Compound	Space group	Theory	Result
MnZn6Ga	Amm2	r2SCAN	computed bandgap energy 0.00 eV
rubidium beryllium fluoroborate	#167	r2SCAN	shortest B–O distance 1.37 angstrom; shortest Be–F distance 1.53 angstrom; shortest Rb–F distance 2.83 angstrom
AlFe$_{2}$InRh$_{4}$	#123	r2SCAN	volume magnetization μ$_{0M}$ 0.92 T; spin polarization of the density of states at the Fermi level -42 %
Ti2PtCu3	Fddd	r2SCAN	plasma frequency ω$_{p}$ 2.25 eV; √⟨v_F²⟩ 2.51 ×10⁵ m/s; product of electrical resistivity ρ and carrier mean free path λ 30.0 ×10⁻¹⁶ Ω m²; ω$_{p}$,min 1.83 eV; maximum plasma frequency 2.45 eV; resistivity–mean free path product along the best axis 27.3 ×10⁻¹⁶ Ω m²
NiAl6Si2	P-62m	r2SCAN	Ni 3d orbital occupancy per atom 8.9; DOS-weighted average of E − E$_{F}$ over occupied Ni 3d states -3.15 eV; Al 3p orbital occupancy per atom 2.0; DOS-weighted average of E − E$_{F}$ over occupied Al 3p states -5.05 eV; Si 3p orbital occupancy per atom 3.1; DOS-weighted average of E − E$_{F}$ over occupied Si 3p states -4.10 eV
maricite-type sodium nickel phosphate	-	r2SCAN+U	principal EFG component V$_{zz}$ at the Na site -1.31 ×10²¹ V/m²; EFG asymmetry parameter η at the Na site 0.83; abs(C$_{Q}$) for Na 3.31 MHz; max. NQR freq. (Na) 1.83 MHz; principal EFG component V$_{zz}$ at the Ni site -8.29 ×10²¹ V/m²; EFG asymmetry parameter η at the Ni site 0.98
LaCuW2O8	P-1	r2SCAN	volume per atom 13.9 Å³ per atom
Cd$_{2}$Cl$_{6}$Sr	#162	r2SCAN with spin–orbit coupling	valence-band spin splitting Δ$_{v}$ 0.00 meV; valence-band spin-splitting constant 0.00 eV Å; conduction-electron spin splitting 0.00 meV; SOC-induced spin-splitting parameter α (conduction band) 0.00 eV Å
C$_{7}$H$_{9}$FN$_{2}$O$_{2}$	#2	r2SCAN+rVV10	principal EFG component V$_{zz}$ at the F site 28.3 ×10²¹ V/m²; EFG asymmetry parameter η at the F site 0.11
Mo$_{3}$RbTe$_{3}$	#176	r2SCAN+rVV10	Te 5p orbital occupancy per atom 4.5; DOS-weighted average of E − E$_{F}$ over occupied Te 5p states -3.51 eV
LaPd2PtSi	P4mm	r2SCAN	electronic density of states at the Fermi level N(E$_{F}$) 0.53 per eV per atom
BaPd2InAl	P4/nmm	r2SCAN	abs(C$_{Q}$) for In 14.8 MHz; max. NQR freq. (In) 2.47 MHz; principal EFG component V$_{zz}$ at the Al site -0.80 ×10²¹ V/m²; EFG asymmetry parameter η at the Al site 0.00; abs(C$_{Q}$) for Al 2.83 MHz; max. NQR freq. (Al) 0.848 MHz
BaCu$_{2}$In	#166	r2SCAN	E$_{f}$ -0.20 eV atom⁻¹
IrTeSe2	P1	r2SCAN	Ir 5d orbital occupancy per atom 7.8; DOS-weighted average of E − E$_{F}$ over occupied Ir 5d states -3.25 eV; Te 5s orbital occupancy per atom 1.9; DOS-weighted average of E − E$_{F}$ over occupied Te 5s states -11.91 eV; Te 5p orbital occupancy per atom 3.9; DOS-weighted average of E − E$_{F}$ over occupied Te 5p states -3.87 eV
RbH$_{2}$PO$_{4}$·H$_{2}$O	#14	r2SCAN shifted to the HSE06 gap	refractive index at 589 nm in a direction 38° from the a axis 1.50; refractive index at 24° from [001] at a wavelength of 589 nm 1.51; refractive index along the b axis at 589 nm 1.51
Mn$_{3}$TiV$_{2}$	#123	r2SCAN	shear modulus G 78.4 GPa; elastic modulus 162 GPa; Poisson's ratio 0.03; ρ 6.55 g/cm3; bulk modulus (K) 55.5 GPa; universal anisotropy index A^U 0.27